{"compound": "Y2O2Te", "space_group": "I4/mmm", "method": "revPBE", "orientationally averaged effective hole mass (harmonic average) [m_e]": 0.417}
{"compound": "MoSSe", "system": "sheet, +3% biaxial strain in its plane", "method": "r2SCAN meta-GGA", "remark": "doubtful", "ionization potential (IP) [eV]": 5.49}
{"compound": "PtNi3Si4", "space_group": "Pm", "system": "+0.75% biaxial strain in the (001) plane", "method": "SevenNet-l3i5 (machine-learned potential)", "elastic strain energy [meV/atom]": 0.843, "average in-plane normal stress (+ tensile, − compressive) [GPa]": 1.370}
{"compound": "LaVTe4", "space_group": "P2/m", "method": "HSE06 hybrid DFT", "net magnetization [μ_B/atom]": 0.30}
{"compound": "PbBi2RuO6", "space_group": "Pmm2", "system": "at 8 GPa", "method": "r2SCAN meta-GGA", "unit cell dimension a [Å]": 3.780, "unit-cell parameter b [Å]": 6.878, "unit-cell edge length c [Å]": 5.562, "volumetric mass density [g cm⁻³]": 9.442, "mean nearest-neighbour (NN) spacing [Å]": 2.060, "minimum first-shell distance around Ru [Å]": 1.807}
{"compound": "InAlO3", "space_group": "R3", "method": "DFT (PBE)", "orientationally averaged effective hole mass (harmonic average) [m_e]": 2.027}
{"compound": "YScF6", "space_group": "P-3m1", "method": "DFT (PBE)", "remark": "doubtful", "orientationally averaged effective hole mass (harmonic average) [m_e]": 3.073}
{"compound": "InGaAlAs3", "space_group": "Imm2", "method": "DFT (PBEsol)", "theoretical lowest direct band-gap energy E_dir [eV]": 0.448}